Relaxed structures from a DFT study of SiH3SiH2 adsorbed on Co/Si-terminated CoSi(100) precovered with 3.4 CO per nm²

They can include metastable forms and reference structures, such as a clean host or a free molecule. Learned potentials proposed many of the starting structures, and made any amorphous part.

A slab (C4Co48H5O4Si50), relaxed in rev-vdW-DF2 with the first 48 atoms held:
111
Lattice="12.4992 0 0 -3.1248 9.3744 0 0 0 25" pbc="T T F"
Co 0 2.219 6
Co 6.25 2.219 6
Co 3.125 5.344 6
Co 9.374 5.344 6
Co 0 8.469 6
Co 6.25 8.469 6
Si 0.983 0 6.055
Si 7.232 0 6.055
Si 4.107 3.125 6.055
Si 10.357 3.125 6.055
Si 0.983 6.25 6.055
Si 7.232 6.25 6.055
Si 4.687 0.58 6.874
Si 10.937 0.58 6.874
Co 2.468 1.562 6.929
Co 8.718 1.562 6.929
Si 1.562 3.704 6.874
Si 7.812 3.704 6.874
Co -0.657 4.687 6.929
Co 5.593 4.687 6.929
Si -1.562 6.829 6.874
Si 4.687 6.829 6.874
Co 2.468 7.812 6.929
Co 8.718 7.812 6.929
Co 4.687 2.468 8.21
Co 10.937 2.468 8.21
Co 1.562 5.593 8.21
Co 7.812 5.593 8.21
Co -1.562 8.718 8.21
Co 4.687 8.718 8.21
Si 0.58 1.562 8.264
Si 6.829 1.562 8.264
Si 3.704 4.687 8.264
Si 9.954 4.687 8.264
Si 0.58 7.812 8.264
Si 6.829 7.812 8.264
Co 5.344 0 9.139
Co 11.594 0 9.139
Si 3.125 0.983 9.084
Si 9.374 0.983 9.084
Co 2.219 3.125 9.139
Co 8.469 3.125 9.139
Si 0 4.107 9.084
Si 6.25 4.107 9.084
Co -0.906 6.25 9.139
Co 5.344 6.25 9.139
Si 3.125 7.232 9.084
Si 9.374 7.232 9.084
Co 0.016 2.222 10.416
Co 6.264 2.216 10.416
Co 9.377 5.344 10.436
Co 3.135 5.351 10.42
Co 0.013 8.467 10.418
Co 6.258 8.466 10.419
Si 0.989 0.003 10.495
Si 7.233 0.009 10.479
Si 4.112 3.134 10.488
Si 10.362 3.135 10.49
Si 7.238 6.237 10.504
Si 0.989 6.255 10.494
Si 4.698 0.561 11.29
Si 10.961 0.577 11.283
Co 2.46 1.566 11.346
Co 8.712 1.578 11.327
Si 1.584 3.691 11.292
Si 7.823 3.703 11.304
Co -0.656 4.689 11.342
Co 5.603 4.678 11.328
Si -1.541 6.813 11.298
Si 4.696 6.805 11.303
Co 2.46 7.811 11.357
Co 8.72 7.802 11.355
Co 4.717 2.432 12.589
Co 10.987 2.446 12.595
Co 1.619 5.559 12.601
Co -1.514 8.682 12.61
Co 4.704 8.719 12.584
Co 7.887 5.563 12.71
Si 6.809 7.823 12.729
Si 0.603 1.487 12.896
Si 6.834 1.493 12.851
Si 3.741 4.632 12.89
Si 9.995 4.601 12.888
Si 0.606 7.73 12.891
Si 3.197 0.872 13.429
Si 9.439 0.892 13.405
Si 0.09 3.997 13.422
Si 6.287 3.974 13.418
Co 5.392 6.161 13.527
Si 3.228 7.131 13.455
Si 9.46 7.141 13.453
Co 8.445 9.277 13.537
Co 2.247 2.989 13.569
Co 8.475 2.974 13.564
Co -0.875 6.097 13.57
Co 2.237 9.238 13.57
H 11.877 0.449 14.936
Si 7.199 6.161 14.927
H 5.435 6.363 15.079
C 5.485 0.03 15.311
C 8.654 2.905 15.31
C 2.365 3.137 15.312
C -0.805 6.21 15.319
Si 7.98 8.335 15.597
H 7.399 5.138 16.002
H 6.837 8.989 16.321
O 5.579 0.164 16.455
O 8.805 2.826 16.453
O 2.447 3.25 16.458
O -0.752 6.297 16.47
H 9.078 8.127 16.596

A slab (C4Co48H5O4Si50), relaxed in rev-vdW-DF2 with the first 48 atoms held:
111
Lattice="12.4992 0 0 -3.1248 9.3744 0 0 0 25" pbc="T T F"
Co 0 2.219 6
Co 6.25 2.219 6
Co 3.125 5.344 6
Co 9.374 5.344 6
Co 0 8.469 6
Co 6.25 8.469 6
Si 0.983 0 6.055
Si 7.232 0 6.055
Si 4.107 3.125 6.055
Si 10.357 3.125 6.055
Si 0.983 6.25 6.055
Si 7.232 6.25 6.055
Si 4.687 0.58 6.874
Si 10.937 0.58 6.874
Co 2.468 1.562 6.929
Co 8.718 1.562 6.929
Si 1.562 3.704 6.874
Si 7.812 3.704 6.874
Co -0.657 4.687 6.929
Co 5.593 4.687 6.929
Si -1.562 6.829 6.874
Si 4.687 6.829 6.874
Co 2.468 7.812 6.929
Co 8.718 7.812 6.929
Co 4.687 2.468 8.21
Co 10.937 2.468 8.21
Co 1.562 5.593 8.21
Co 7.812 5.593 8.21
Co -1.562 8.718 8.21
Co 4.687 8.718 8.21
Si 0.58 1.562 8.264
Si 6.829 1.562 8.264
Si 3.704 4.687 8.264
Si 9.954 4.687 8.264
Si 0.58 7.812 8.264
Si 6.829 7.812 8.264
Co 5.344 0 9.139
Co 11.594 0 9.139
Si 3.125 0.983 9.084
Si 9.374 0.983 9.084
Co 2.219 3.125 9.139
Co 8.469 3.125 9.139
Si 0 4.107 9.084
Si 6.25 4.107 9.084
Co -0.906 6.25 9.139
Co 5.344 6.25 9.139
Si 3.125 7.232 9.084
Si 9.374 7.232 9.084
Co -0.005 2.215 10.435
Co 6.269 2.22 10.425
Co 3.132 5.344 10.418
Co 9.384 5.341 10.426
Co 0.016 8.46 10.414
Co 6.262 8.475 10.419
Si 7.24 0.011 10.49
Si 4.118 3.135 10.481
Si 10.356 3.131 10.512
Si 0.982 6.25 10.495
Si 7.237 6.261 10.493
Si -2.132 9.363 10.474
Si 4.708 0.561 11.286
Si 10.934 0.582 11.294
Co 2.494 1.559 11.308
Si 1.579 3.689 11.3
Si 7.825 3.702 11.297
Co 5.58 4.699 11.337
Si -1.554 6.807 11.297
Si 4.697 6.816 11.288
Co 2.459 7.812 11.344
Co 8.707 7.829 11.342
Co 8.731 1.58 11.364
Co -0.672 4.68 11.37
Co 4.723 2.435 12.593
Co 1.599 5.56 12.604
Co 7.845 5.582 12.608
Co -1.516 8.676 12.589
Co 4.711 8.678 12.594
Si 0.654 1.46 12.723
Co 10.997 2.414 12.743
Si 6.83 1.488 12.862
Si 3.713 4.606 12.886
Si 9.955 4.63 12.897
Si 0.595 7.732 12.881
Si 6.845 7.754 12.89
Si 3.203 0.865 13.415
Si 9.376 0.852 13.447
Si 6.295 4.012 13.411
Si 3.19 7.117 13.428
Si 9.425 7.173 13.444
Co 2.23 2.959 13.542
Si 0.069 4.027 13.462
Co 8.468 9.307 13.534
Co 8.437 3.008 13.576
Co -0.91 6.128 13.573
Co 5.352 6.117 13.567
Co 2.235 9.229 13.566
H 2.727 3.353 14.936
Si 11.61 1.714 14.97
H 8.617 9.317 15.093
C 5.468 0.017 15.31
C 8.383 3.237 15.318
C -0.823 6.259 15.318
C 5.469 6.272 15.31
Si 1.305 2.47 15.61
H 10.576 1.865 16.044
H 1.961 1.359 16.382
O 5.549 0.148 16.454
O 8.306 3.437 16.454
O -0.762 6.363 16.468
O 5.552 6.391 16.456
H 1.1 3.597 16.581

A slab (C4Co48H5O4Si50), relaxed in rev-vdW-DF2 with the first 48 atoms held:
111
Lattice="12.4992 0 0 -3.1248 9.3744 0 0 0 25" pbc="T T F"
Co 0 2.219 6
Co 6.25 2.219 6
Co 3.125 5.344 6
Co 9.374 5.344 6
Co 0 8.469 6
Co 6.25 8.469 6
Si 0.983 0 6.055
Si 7.232 0 6.055
Si 4.107 3.125 6.055
Si 10.357 3.125 6.055
Si 0.983 6.25 6.055
Si 7.232 6.25 6.055
Si 4.687 0.58 6.874
Si 10.937 0.58 6.874
Co 2.468 1.562 6.929
Co 8.718 1.562 6.929
Si 1.562 3.704 6.874
Si 7.812 3.704 6.874
Co -0.657 4.687 6.929
Co 5.593 4.687 6.929
Si -1.562 6.829 6.874
Si 4.687 6.829 6.874
Co 2.468 7.812 6.929
Co 8.718 7.812 6.929
Co 4.687 2.468 8.21
Co 10.937 2.468 8.21
Co 1.562 5.593 8.21
Co 7.812 5.593 8.21
Co -1.562 8.718 8.21
Co 4.687 8.718 8.21
Si 0.58 1.562 8.264
Si 6.829 1.562 8.264
Si 3.704 4.687 8.264
Si 9.954 4.687 8.264
Si 0.58 7.812 8.264
Si 6.829 7.812 8.264
Co 5.344 0 9.139
Co 11.594 0 9.139
Si 3.125 0.983 9.084
Si 9.374 0.983 9.084
Co 2.219 3.125 9.139
Co 8.469 3.125 9.139
Si 0 4.107 9.084
Si 6.25 4.107 9.084
Co -0.906 6.25 9.139
Co 5.344 6.25 9.139
Si 3.125 7.232 9.084
Si 9.374 7.232 9.084
Co 0.007 2.223 10.418
Co 6.266 2.221 10.421
Co 3.131 5.345 10.415
Co 9.388 5.343 10.417
Co 0.016 8.476 10.417
Co 6.269 8.482 10.415
Si 0.988 0.007 10.488
Si 7.242 0.007 10.492
Si 4.111 3.134 10.486
Si 10.351 3.119 10.516
Si 0.984 6.254 10.492
Si 7.239 6.255 10.486
Si 4.704 0.565 11.301
Si 10.954 0.558 11.309
Co 2.456 1.569 11.342
Si 1.57 3.691 11.294
Si 7.826 3.692 11.304
Co 5.58 4.7 11.332
Si -1.542 6.809 11.29
Si 4.694 6.813 11.285
Co 2.458 7.815 11.338
Co 8.726 7.809 11.334
Co 8.725 1.541 11.405
Co -0.668 4.687 11.354
Co 10.965 2.41 12.623
Co 4.711 2.451 12.587
Co 1.601 5.56 12.601
Co 7.858 5.595 12.589
Co -1.499 8.686 12.59
Co 4.735 8.654 12.574
Si 6.824 1.506 12.823
Si 0.601 1.488 12.875
Si 3.719 4.622 12.874
Si 9.967 4.602 12.924
Si 0.615 7.745 12.87
Si 6.852 7.748 12.869
Si 3.205 0.889 13.427
Si 0.062 3.987 13.435
Si 6.304 4.04 13.424
Si 3.2 7.133 13.428
Si 9.476 7.108 13.417
Co 8.381 3.075 13.518
Co 8.551 9.199 13.545
Si 9.491 0.813 13.569
Co 2.234 2.991 13.566
Co -0.87 6.113 13.566
Co 5.355 6.126 13.562
Co 2.25 9.245 13.575
H 1.748 8.872 14.953
H 8.442 3.378 15.053
C 2.34 3.147 15.311
C -0.747 6.277 15.306
C 5.505 6.265 15.303
C 8.64 9.333 15.288
Si 8.334 1.661 15.384
Si 6.233 0.567 15.637
H 5.319 1.537 16.332
O 11.834 0.067 16.436
O -0.651 6.413 16.449
O 5.62 6.371 16.448
O 2.417 3.274 16.456
H 3.417 8.849 16.62
H 9.104 1.857 16.66
